Simulation summary

Fe6CoIrPt (P-3m1)
functional: r2SCAN
magnetic moment: 2.4 μB/atom

MoCo<sub>3</sub>Ni<sub>3</sub> (R3)
functional: r2SCAN
magnetic moment: 0.9 μB/atom

CaCoBH (P4/nmm)
functional: r2SCAN
magnetic moment: 0.0 μB/atom

Nb2V4O9 (P31)
functional: r2SCAN
magnetic moment: 0.0 μB/atom